Calculated properties

formula	space group	case	theory	remark	result
BaCa2Zn11	Immm	+2.25% shear strain between [001] and [100]	HISS	-	density of states N(E) averaged over approximately EF ± 0.4 eV 0.269 states/eV per atom
CdGe2Hg3P8Si2	C2	-	PET-OMAD-S (machine-learned potential)	-	bulk elastic modulus 74 GPa
ScZr2Rh4Zn	R-3m	+3% biaxial strain in the (11-20) plane, other dimensions held	DFT-r2SCAN	-	average nearest-neighbor distance 2.771 Å; minimum distance from Zn to its nearest neighbors 2.802 Å; longest Zn–X distance (X = first-shell neighbor) 3.225 Å
Mg-Ni-Al compound MgNi2Al	P4/mmm	-	DFT (LDA)	-	stiffness matrix element C13 118.2 GPa; stiffness matrix element C33 153.5 GPa; stiffness matrix element C44 107.9 GPa; Hill-averaged Poisson ratio 0.300; polycrystalline longitudinal elastic wave velocity vl 6.145 km s⁻¹; polycrystalline transverse sound velocity 3.283 km s⁻¹
Pd-Cu-Ga compound Pd4Cu3Ga	Cmmm	Cmmm order with 42% unlike pairs	DFT-r2SCAN	-	density of states N(E) averaged over approximately EF ± 0.4 eV 0.247 states/eV per atom
VMnFeZn	F-43m	-	DFT (LDA)	doubtful: the cell isn't fully relaxed	volume per atom 11.2 A^3/atom
CdMgPbS4Zn	I-4	-	PET-OMAD-S (machine-learned potential)	-	isotropic shear modulus μ (Hill approximation) 8.31 GPa; Young's modulus (Voigt–Reuss–Hill average) 23.74 GPa; stiffness matrix element C11 75.51 GPa; stiffness matrix element C12 53.69 GPa; stiffness matrix element C13 50.03 GPa; stiffness matrix element C33 54.31 GPa
niobium vanadium nitride Nb2VN3	I4/mmm	-	DFT-PBEsol	-	enthalpy of formation -1.18 eV per atom
sodium vanadium cobalt phosphide NaVCoP2	I-4m2	-	DFT-r2SCAN	doubtful	volume per atom 14.9 A^3/atom
Cr7Pb	I4/mmm	on the lattice of Cr7Ga	SOGGA	doubtful	calculated electronic band gap 0.00 eV
lithium zirconium carbide LiZr3C2	P63/mmc	on the lattice of MgZr3C2	DFT-r2SCAN	-	calculated electronic band gap 0.00 eV
BaCF2MnO3	P63/m	spins alternating (0001) planes	DFT-r2SCAN	-	magnetic moment per atom 0.00 μ_B/atom
magnesium silver mercury telluride MgAgHg2Te4	Ama2	-	DFT-r2SCAN	-	density of states N(E) averaged over approximately EF ± 0.4 eV 0.459 states/eV per atom; isotropic shear modulus μ (Hill approximation) 9.51 GPa; Young's modulus (Voigt–Reuss–Hill average) 26.46 GPa; Hill-averaged Poisson ratio 0.390; polycrystalline longitudinal elastic wave velocity vl 2.877 km s⁻¹; polycrystalline transverse sound velocity 1.220 km s⁻¹
sodium zinc arsenide NaZn4As3	R-3m	-	DFT-PBEsol	-	density of states N(E) averaged over approximately EF ± 0.2 eV 0.060 states/eV per atom
RbBe4As2P	C2/m	-	DFT-r2SCAN	-	enthalpy of formation -0.32 eV per atom
hafnium zirconium vanadium telluride HfZrVTe6	Cm	-	r2SCAN+rVV10	-	density of states N(E) averaged over approximately EF ± 0.2 eV 0.349 states/eV per atom; spin polarisation of the electronic states near the Fermi level 42.93 %; largest atomic spin magnetic moment 1.934 μB